Simulation summary

According to r2SCAN on r2SCAN+rVV10 geometries, a surface Cu atom (bonded to 9 Cu, and to Cl and Al of the adsorbate; 0.1 Å above the adsorbate-free surface's top heavy atom; one of 2 alike) beside intact adsorbed AlCl3 on bare Cu(111) slab (adsorbate coverage of 1.14 per nm²) has a ground-state Bader charge of Cu of 0.04 e and a Bader atomic charge q(Cu) in the core-hole final state, hole charge counted of 0.56 e.
At the DFT-r2SCAN level, substitutional Cu on the Zr site in amorphous Ru₅₀Zr₅₀ (unweighted average over sites) (remark: a learned potential made the glass) shows a net atomic charge of Cu from Bader analysis of -0.28 e, a VB(Cu) of 14.9 Å3, a magnetic moment of the copper atom, m(Cu) of 0.0 Bohr magnetons and a distance between Cu and the closest atom of 2.70 Å.
According to DFT-r2SCAN, substitutional Cu solute on the Cd site at a coherent (111) twin boundary in cadmium telluride (CdTe) (#216) (rotational twin, charge state -1) has a Bader charge of Cu at the site nearest the fault plane of 0.26 e, a shortest interatomic distance from Cu at the site adjacent to the fault plane (closest site) of 2.61 Å, a Bader charge of Cu far from the fault of 0.25 e and a dNN(Cu) far from the fault of 2.608 Å.
According to DFT-r2SCAN, vacancy-mediated migration of Cu in titanium diboride (TiB₂) (#191) (substitutional on the Ti site, paired with V_Ti) has a Bader charge of Cu in the lowest-energy configuration of 0.51 e, a magnetic moment of the copper atom in the minimum-energy configuration of 0.0 Bohr magnetons, a defect relaxation volume in the ground state of -0.9 Å3, a d_min(Cu-B) in the lowest-energy configuration of 2.19 Å and a d_min(Cu-Ti) in the lowest-energy configuration of 2.85 Å.
According to r2SCAN+rVV10, single Cu atom on freestanding 1H-WSe₂ monolayer with two adjacent Se vacancies in the top Se layer (adsorption from the upper side, relaxed) has a net atomic charge of Cu from Bader analysis of -0.02 e, a Hirshfeld moment on Cu of 0.14 Bohr magnetons, a spin moment of the whole cell (N↑ − N↓) of 1 Bohr magnetons and a nearest-neighbour Cu–W distance of 2.54 Å.
At the DFT-r2SCAN level, Cu interstitial in a-InGaZnO₄ (defect charge +1, ensemble average over cells) (remark: a learned potential made the glass) shows a Bader atomic charge of Cu at the TS of the hop of 0.69 e, a total magnetization at the diffusion saddle point of 0 Bohr magnetons, a nearest-neighbor distance of Cu at the transition state of migration of 1.88 Å and an E_strain of the glass (transition state of migration) of 1.67 eV.
At the DFT-r2SCAN level, an extra Cu atom in amorphous NbN (relaxed from the largest voids, mean over sites) (remark: a learned potential made the glass) shows a QB(Cu) at the TS of the lowest-Ea hop of 0.39 e, an atomic volume of Cu from Bader analysis, saddle point of the easiest hop of 11.4 Å3, a Cu magmom at the transition state of the easiest hop of 0.0 Bohr magnetons and a distance between Cu and the closest neighboring atom at the saddle point of the lowest-barrier jump of 1.97 Å.
At the r2SCAN+rVV10 level, single Cu atom on freestanding monolayer 1H-WS₂ with one W and three adjacent S atoms removed from the upper face (as adsorbed, bottom-side approach) shows a net atomic charge of Cu from Bader analysis of 0.41 e, a Hirshfeld moment on Cu of 0.05 Bohr magnetons, a spin moment of the whole cell (N↑ − N↓) of 1 Bohr magnetons, a nearest-neighbour Cu–S distance of 2.18 Å and a nearest-neighbour Cu–W distance of 2.90 Å.
At the DFT-r2SCAN level, vacancy-mediated migration of Cu in nickel monoaluminide (NiAl) (#221) (substitutional on the Al site, paired with V_Al) shows a Bader charge of Cu in the lowest-energy configuration of -0.21 e, a magnetic moment of the copper atom in the minimum-energy configuration of 0.0 Bohr magnetons, a defect relaxation volume in the ground state of -8.7 Å3, a d_min(Cu-Ni) in the lowest-energy configuration of 2.51 Å and a d_min(Cu-Al) in the lowest-energy configuration of 2.69 Å.
According to r2SCAN+rVV10, an isolated Cu atom on suspended defect-free single-layer h-BN, strained 4% biaxially in tension (relaxed adsorption geometry) has a net atomic charge of Cu from Bader analysis of 0.01 e, a Hirshfeld moment on Cu of 0.82 Bohr magnetons, a spin moment of the whole cell (N↑ − N↓) of 1 Bohr magnetons and a nearest-neighbour Cu–N distance of 2.06 Å.
According to DFT-r2SCAN, Cu on Si's site in Ti3SiC2 (P63/mmc) has a q_Bader(Cu) of -0.79 e, a Cu site moment, m(Cu) of 0.0 Bohr magnetons, a defect relaxation volume of 2.7 Å3, a shortest Cu-Ti interatomic distance of 2.74 Å and a shortest Cu-Si interatomic distance of 2.83 Å.
According to DFT-r2SCAN, interstitial Cu in OH-containing a-SiO₂ at one OH group per six Si (defect charge +1, ensemble average over cells) (remark: the glass is a bond-switching model) has a Bader atomic charge of Cu at the migration starting point of 0.75 e, a total magnetic moment in the initial state of migration of 0 Bohr magnetons, a d_min(Cu–X), X = any atom, migration initial state of 1.91 Å and a network deformation energy of the glass in the initial configuration of the diffusion hop of 0.55 eV.
According to DFT-r2SCAN, Cu migration by the vacancy mechanism in MoP (P-6m2) (on Mo's site, paired with a vacancy of Mo) (remark: a structure wasn't relaxed in its final electronic state) has a Bader charge on Cu at the saddle point of 0.41 e, a μ(Cu) at the transition state of 0.0 Bohr magnetons, a saddle-point relaxation volume of 5.1 Å3, a closest Cu-P contact in the saddle-point configuration of 2.44 Å and a closest Cu-Mo contact in the saddle-point configuration of 3.07 Å.
According to DFT-r2SCAN, one excess Cu atom in methyl-terminated silicate glass (SiCOH) having 2 methyl groups per 3 Si atoms (defect charge 0, ensemble average over cells) (remark: the glass is a bond-switching model) has a Bader atomic charge of Cu at the migration starting point of 0.48 e, a total magnetic moment in the initial state of migration of 1 Bohr magnetons, a d_min(Cu–X), X = any atom, migration initial state of 1.67 Å and a network deformation energy of the glass in the initial configuration of the diffusion hop of 3.67 eV.
According to DFT-r2SCAN, Cu migration by the vacancy mechanism in Al3Sc (Pm-3m) (on Al's site, paired with a vacancy of Al) has a Bader charge of Cu in the lowest-energy configuration of -0.94 e, a magnetic moment of the copper atom in the minimum-energy configuration of 0.0 Bohr magnetons, a defect relaxation volume in the ground state of -4.6 Å3, a d_min(Cu-Al) in the lowest-energy configuration of 2.81 Å and a d_min(Cu-Sc) in the lowest-energy configuration of 2.91 Å.
At the DFT-r2SCAN level, vacancy-mediated migration of Cu in titanium trialuminide (TiAl₃) (#139) (substitutional on the Al site, paired with V_Al) shows a Bader charge of Cu in the lowest-energy configuration of -1.30 e, a magnetic moment of the copper atom in the minimum-energy configuration of 0.0 Bohr magnetons, a defect relaxation volume in the ground state of -6.2 Å3, a d_min(Cu-Al) in the lowest-energy configuration of 2.59 Å and a d_min(Cu-Ti) in the lowest-energy configuration of 2.86 Å.
According to DFT-r2SCAN, an extra Cu atom in amorphous Ga2O3 (charge +2, mean over cells) (remark: a learned potential made the glass) has a Bader atomic charge of Cu at the TS of the hop of 1.12 e, a total magnetization at the diffusion saddle point of 1 Bohr magnetons, a nearest-neighbor distance of Cu at the transition state of migration of 1.87 Å and an E_strain of the glass (transition state of migration) of 3.23 eV.
At the DFT-r2SCAN level, substitutional Cu on the Al sublattice at an anti-phase boundary on (110) in rhodium aluminide (RhAl) (#221) (displacement vector 1/2[11̄1], after lateral displacement from the ideal structure) shows a Bader charge of Cu at the site nearest the fault plane of 0.05 e, a shortest interatomic distance from Cu at the site adjacent to the fault plane (closest site) of 2.58 Å, a Bader charge of Cu far from the fault of 0.14 e, a dNN(Cu) far from the fault of 2.607 Å and a V_rel (far from the fault) of -1.7 Å3.
According to DFT-r2SCAN, substitutional Cu on the W site in amorphous W₆₄B₂₀N₁₆ (unweighted average over sites) (remark: a learned potential made the glass) has a net atomic charge of Cu from Bader analysis of 0.00 e, a VB(Cu) of 11.2 Å3, a magnetic moment of the copper atom, m(Cu) of 0.0 Bohr magnetons and a distance between Cu and the closest atom of 2.21 Å.
At the DFT-r2SCAN level, Cu interstitial in a-Al₃O₃N (q = -1, average of the lowest-energy sites of the cells) (remark: a learned potential made the glass) shows a net atomic charge of Cu from Bader analysis of -0.63 e and a spin moment of the whole cell (N↑ − N↓) of 0 Bohr magnetons.
At the DFT-r2SCAN level, Cu diffusing interstitially in niobium diboride (NbB₂) (#191) shows a Bader charge on Cu at the saddle point of -0.22 e, a μ(Cu) at the transition state of 0.0 Bohr magnetons, a saddle-point relaxation volume of 18.3 Å3, a closest Cu-B contact in the saddle-point configuration of 1.89 Å and a closest Cu-Nb contact in the saddle-point configuration of 2.16 Å.
At the DFT-r2SCAN level, a vacancy of O next to interstitial H in Cu2O (Pn-3m) (charge -1) shows a Cu Bader charge averaged over 2 atoms located 1.2 Å from the center of the defect of 0.29 e, a Cu Bader charge averaged over 2 atoms located 2.4 Å from the center of the defect of 0.19 e, a Cu Bader charge averaged over 2 atoms located 2.7 Å from the center of the defect of 0.57 e, an O Bader charge averaged over 2 atoms located 3.0 Å from the center of the defect of -1.10 e, an O Bader charge averaged over 2 atoms located 3.2 Å from the center of the defect of -1.10 e and a Cu Bader charge averaged over 4 atoms located 3.3 Å from the center of the defect of 0.56 e.
At the DFT-r2SCAN level, a single Cu impurity in carbon-doped silicon oxide (SiCOH) with 25% CH₂ bridging (q = +1, average of the lowest-energy sites of the cells) (remark: the glass is a bond-switching model) shows a net atomic charge of Cu from Bader analysis of 0.72 e and a spin moment of the whole cell (N↑ − N↓) of 0 Bohr magnetons.
At the DFT-r2SCAN level, Cu_i at the (101̄0) IDB* in indium nitride (InN) (#186) (charge state +1) shows a Bader charge of Cu at the lowest-energy site in the fault of 0.41 e, a nearest-neighbour distance of Cu at the lowest-energy site in the fault of 1.912 Å, a Bader charge of Cu far from the fault of 0.40 e and a dNN(Cu) far from the fault of 2.067 Å.
At the DFT-r2SCAN level, Cu interstitial in a-Si₄O₅N₂ (q = +2, average of the lowest-energy sites of the cells) (remark: a learned potential made the glass) shows a net atomic charge of Cu from Bader analysis of 0.98 e and a spin moment of the whole cell (N↑ − N↓) of 1 Bohr magnetons.
At the DFT-r2SCAN level, vacancy-mediated migration of Cu in divanadium nitride (V₂N) (#162) (on the V sublattice, in a pair with one V vacancy) shows a Bader charge on Cu at the saddle point of 0.09 e, a μ(Cu) at the transition state of 0.01 Bohr magnetons, a saddle-point relaxation volume of 0.2 Å3 and a closest Cu-N contact in the saddle-point configuration of 2.03 Å.
According to DFT-r2SCAN, Cu migration by the vacancy mechanism in TaN (P-6m2) (on Ta's site, paired with a vacancy of Ta) has a Bader charge of Cu in the lowest-energy configuration of 0.52 e, a magnetic moment of the copper atom in the minimum-energy configuration of 0.0 Bohr magnetons, a defect relaxation volume in the ground state of -6.0 Å3, a d_min(Cu-N) in the lowest-energy configuration of 2.28 Å and a d_min(Cu-Ta) in the lowest-energy configuration of 2.77 Å.
According to DFT-r2SCAN, Cu interstitial in a-Ge₂As₃Se₅ (defect charge 0, ensemble average over cells) (remark: a learned potential made the glass; charge or spin leaves the guest in some cells) has a Bader atomic charge of Cu at the TS of the hop of 0.41 e, a total magnetization at the diffusion saddle point of 1 Bohr magnetons, a nearest-neighbor distance of Cu at the transition state of migration of 2.41 Å and an E_strain of the glass (transition state of migration) of 1.03 eV.
According to DFT-r2SCAN, vacancy-mediated migration of Cu in titanium carbide (TiC) (#225) (substitutional on the Ti site, paired with V_Ti) has a Bader charge of Cu in the lowest-energy configuration of 0.42 e, a magnetic moment of the copper atom in the minimum-energy configuration of 0.0 Bohr magnetons, a defect relaxation volume in the ground state of -1.0 Å3 and a d_min(Cu-C) in the lowest-energy configuration of 2.07 Å.
At the DFT-r2SCAN level, Cu interstitial in a-Na₂Si₂O₅ (q = +1, average of the lowest-energy sites of the cells) (remark: a learned potential made the glass) shows a net atomic charge of Cu from Bader analysis of 0.59 e and a spin moment of the whole cell (N↑ − N↓) of 0 Bohr magnetons.
At the DFT-r2SCAN level, Cu interstitial in a-Al₂SiO₅ (defect charge +1, ensemble average over cells) (remark: a learned potential made the glass) shows a Bader atomic charge of Cu at the TS of the hop of 0.69 e, a total magnetization at the diffusion saddle point of 0 Bohr magnetons, a nearest-neighbor distance of Cu at the transition state of migration of 1.96 Å and an E_strain of the glass (transition state of migration) of 1.11 eV.
At the DFT-r2SCAN level, Cu interstitial in a-Ta₅₀C₂₅N₂₅ (largest-void insertion with ionic relaxation, mean of the per-site values) (remark: a learned potential made the glass) shows an atoms-in-molecules (AIM) charge on Cu in its relaxed site of -0.09 e, a Cu Bader volume at the local minimum of 12.1 Å3, a m_Cu at the local minimum of 0.0 Bohr magnetons and a nearest-neighbour distance from Cu at its equilibrium position of 2.08 Å.